First-principles data

DD-RSH-CAM predicts that SnGe3O8 in Immm has a calculated band gap of 4.85 eV.
BLYP gives CaYNi2 in P4/mmm (on the lattice of CaYPt2) a calculated band gap of 0.00 eV.